Simulation summary

| Formula | System | Functional | Remark | Result |
|---|---|---|---|---|
| clean, unfunctionalized surface of amorphous HfO2 | reaction O-[C3H9Si]* + Hf(NMe2)4 → O-Hf(NMe2)3* + [C3H9Si]NMe2 (Hf(NMe2)4 = tetrakis(dimethylamido)hafnium) at a full inhibitor layer of (dimethylamino)trimethylsilane (bound by SiMe3(NMe2) → SiC3H9* + C2H6N*; 0.8 per nm²), 1.19 nm² supercell | r²SCAN+rVV10 | one patch of a glass that a learned potential made | Bader charge of the reacting O atom at the transition state -1.45 e; Bader charge of the reacting Si atom at the transition state 2.97 e; Bader charge of the reacting Hf atom at the transition state 2.52 e; Bader charge of the reacting N atom at the transition state -1.40 e |
| SiOCH, modeled as methylated amorphous SiO2 with 2.8 Si-CH3 and 1.4 OH per nm² | reaction O-H* + Ru(EtCp)2 → O-Ru(EtCp)* + EtCpH (Ru(EtCp)2 = bis(ethylcyclopentadienyl)ruthenium) at a full inhibitor layer of (3-aminopropyl)triethoxysilane (bound by APTES + H* → SiC7H18NO2* + C2H6O; 0.7 per nm²), 1.45 nm² supercell | r²SCAN+rVV10 | one patch of a glass that a learned potential made; the slab may have a lower form | Bader charge of the reacting O atom at the transition state -1.45 e; Bader charge of the reacting H atom at the transition state 0.42 e; Bader charge of the reacting Ru atom at the transition state 0.79 e; Bader charge of the reacting C atom at the transition state -0.21 e |